Computed values

Q: What does r2SCAN give for UMgPt6 (space group P4/mmm)?
A: The density is 18.08 g/cm³, the energy above the convex hull of competing phases is -32 meV atom⁻¹, the cohesive energy (E_coh) is 5.94 eV/atom and the density of states at the Fermi level is 0.54 per eV per atom.

Task: estimate the r2SCAN result for LaCuSb2 (space group I4/mmm).
Answer: density 7.36 g/cm³, energy above the convex hull of competing phases 9 meV atom⁻¹, cohesive energy (E_coh) 4.05 eV/atom and density of states at the Fermi level 0.27 per eV per atom

Q: What does r2SCAN+rVV10 give for NaZr6Al6C9Sb2 (space group P-3m1)?
A: The density is 5.36 g/cm³, the energy above the convex hull of competing phases is 34 meV atom⁻¹, the cohesive energy (E_coh) is 6.25 eV/atom and the density of states at the Fermi level is 0.25 per eV per atom.

Task: estimate the r2SCAN+rVV10 result for RuTeSe (space group P2_13).
Answer: density 8.60 g/cm³, energy above the convex hull of competing phases 12 meV atom⁻¹ and cohesive energy (E_coh) 4.41 eV/atom

Q: What does r2SCAN give for Ti2NiPt (space group P2_1/m) (no spin)?
A: The density is 10.06 g/cm³, the cohesive energy (E_coh) is 5.62 eV/atom and the density of states at the Fermi level is 0.859 per eV per atom.

Q: What does r2SCAN give for Li3CoSn2O8 (space group P-1)?
A: The density is 4.83 g/cm³, the energy above the convex hull of competing phases is 134 meV atom⁻¹ and the cohesive energy (E_coh) is 4.42 eV/atom.

Q: What does r2SCAN+D4 give for Rh2BiSb (space group P2_1/m)?
A: The density is 11.49 g/cm³, the energy above the convex hull of competing phases is 8 meV atom⁻¹ and the density of states at the Fermi level is 0.47 per eV per atom.

Measurements on Cu2ZnSiTe4 (tetragonal) find a density of 5.795 g/cm³ (from X-ray cell).
Q: What does r2SCAN+rVV10 give for Cu2ZnSiTe4 (space group I-4)?
A: The density is 5.80 g/cm³ and the cohesive energy (E_coh) is 3.31 eV/atom.

Task: estimate the r2SCAN result for Pt5Cu (space group Cmmm).
Answer: density 19.55 g/cm³, energy above the convex hull of competing phases 6 meV atom⁻¹, cohesive energy (E_coh) 5.48 eV/atom and density of states at the Fermi level 0.89 per eV per atom

Q: What does r2SCAN give for ScTi8N9 (space group I4/mmm)?
A: The density is 5.29 g/cm³, the energy above the convex hull of competing phases is 10 meV atom⁻¹, the cohesive energy (E_coh) is 6.66 eV/atom and the density of states at the Fermi level is 0.38 per eV per atom.

Q: What does PBEsol give for La2Y3Ni10Rh2 (space group Imm2)?
A: The density is 8.20 g/cm³, the energy above the convex hull of competing phases is 58 meV atom⁻¹ and the density of states at the Fermi level is 1.12 per eV per atom.

Q: What does r2SCAN+D4 give for Ga9Sb7Se9 (space group P3)?
A: The density is 4.91 g/cm³ and the energy above the convex hull of competing phases is 41 meV atom⁻¹.